Simulation summary

DFT (PBEsol) run on (001) F8 Si1 Sr2 surface (space group No. 12), 13.1 Å film finished: valence band maximum below the vacuum level = 6.32 eV
SCAN+rVV10 run on Ba1 La2 O5 Pd1 (space group No. 127), Fe incorporated on the Pd sublattice (Fe_Pd), 1 in 4 (remark: doubtful: it includes the strain energy of another functional's geometry) finished: substitution energy = -0.81 eV
WC run on Ca1 Cs2 S2 Se2 Zn2 (space group No. 12) finished: heat of formation = -1.24 eV per atom
LAK run on Ga1 N6 Sc4 Y1 (space group No. 10), neutral N vacancy defect (Vac_N) (site 3 of 4), 24-atom cell, from the pure elements (remark: doubtful: it includes the strain energy of another functional's geometry) finished: formation energy E_f = 4.47 eV
r2SCAN+D3(BJ) run on 2H-NbS2, Cl incorporated on the S sublattice (Cl_S), 1 in 16 finished: substitution energy = -0.90 eV
DFT (PBEsol) run on Se5 Te1 (space group No. 5), neutral Te interstitial (Te_i), 36-atom cell finished: maximum host-atom displacement = 1.774 Å
HSE06 hybrid DFT run on Co3 Ni2 Pd1 (space group No. 187) finished: net magnetic moment μ = 1.32 μB/atom
r2SCAN+D4 run on Ag1 Al1 Au4 Zn2 (space group No. 166), neutral Au vacancy defect (Vac_Au) (8-fold site), 32-atom cell, from the pure elements finished: formation energy E_f = 0.69 eV